LDA on r2SCAN+rVV10 geometries predicts that a substrate-free HfO2 film 8 cation layers thick, cut parallel to the (100) plane of the tetragonal P42/nmc crystal (indexed with a = 3.6 Å, b = 3.6 Å, c = 5.2 Å, coverage of 2 H2O per 37 Å² on each surface) (remark: not checked against measurements; sensitive to the arrangement of H) has an absolute value of the vacuum-level discontinuity across the film of 0.01 eV.
LDA on r2SCAN+rVV10 geometries predicts that a free-standing ZrO2 slab (parent phase: monoclinic P21/c, orientation: (-101), cation layers: 8) (adsorbate density 1 HCl/35 Å² on each face) (remark: not checked against measurements; sensitive to the arrangement of H) has an absolute value of the vacuum-level discontinuity across the film of 0.00 eV.